[HSE06@PBE] In5GaTe6 (indium gallium telluride), nanosheet: calculated minimum direct band gap = 2.038 eV
[DFT (PBE)] ordered InP0.875As0.125 [Cm], -3% biaxial strain in the (010) plane, other dimensions held: calculated minimum direct band gap = 0.538 eV